| formula | space group | system | theory | remark | result | experimental value |
|---|---|---|---|---|---|---|
| rhombohedral Mo$_{2}$Cr$_{3}$Fe | R-3m | - | MACE-MPA-0 (machine-learned potential) | - | C$_{44}$ 71.04 GPa; Poisson's ratio (Hill) 0.303; polycrystalline P-wave velocity 5.656 km s⁻¹; transverse acoustic velocity v$_{T}$ in polycrystalline form 3.009 km s⁻¹; Debye temperature from elastic constants 425.9 K | - |
| rhombohedral CrB$_{3}$ | R-3m | - | DFT (PBEsol) | doubtful: it includes the strain energy of another functional's geometry | formation enthalpy -0.28 eV per atom | - |
| monoclinic KTlGe$_{2}$H$_{6}$ | Pm | - | vdW-DF3-opt2 | doubtful | conduction-band effective mass 0.38 mₑ | - |
| HgZn4S2Te3 | R3m | -1% biaxial strain in the (0001) plane | r2SCAN meta-GGA | - | (0001) out-of-plane strain 0.642 % | - |
| orthorhombic Ba$_{3}$ZnAlSn$_{2}$ | Imm2 | - | PET-MAD-S 1.6 (machine-learned potential) | without LO-TO splitting | highest Γ-point phonon frequency 267 cm⁻¹ | - |
| B8 barium monoxide | - | 16 GPa | HSE06 hybrid DFT | - | calculated band-gap energy 3.68 eV | BaO (Fm-3m) at ambient pressure: band gap 4.2 eV (single crystal) |
| trigonal FeIr$_{2}$ | P-3m1 | magnetic configuration: parallel | HSE06 hybrid DFT | - | electronic DOS in a window of about ±0.4 eV centered on the Fermi energy 0.631 states/eV per atom; spin polarization P close to the Fermi level -2.99 %; highest spin moment of any atom 3.277 μB | - |
| monoclinic SnPtO$_{4}$ | P2/m | - | WC | - | K$_{0}$ 179 GPa | - |